First-principles data

K5RhO4F2 in Amm2 | r2SCAN shifted to the HSE06 gap | refractive index n (λ → ∞) 1.69 | high-frequency dielectric constant 2.86 | refractive index n (λ = 589 nm) 1.77 | optical birefringence (λ → ∞) 0.052 | birefringence Δn at 589 nm 0.082 | direct absorption onset at α = 1 μm⁻¹ 2.64 eV